Within DFT (PBEsol), the AlFe3(1 0 0) surface (I4/mmm) (10.0 Å thick film) is found to have a surface energy of 2.54 J/m².

Within DFT (r2SCAN), zinc-site indium in Ir4Nb3Zn (P4/mmm) (1 of 4 replaced) is found to have a density of states within about 0.4 eV of the Fermi level of 0.730 states/eV per atom.